crystal & space group & method & density [g/cm³] & cohesive energy [eV/atom] & states at Fermi level [per eV per atom] \\
\hline
In2Ti2N & R-3m & r²SCAN & 6.86 & 4.72 & 0.556 \\